Computed values

1. Si: silicon with 2 N, 1 Si and 1 H added, in charge state +1, structure b84988: PBEsol energy referenced to the starting point -1.22 eV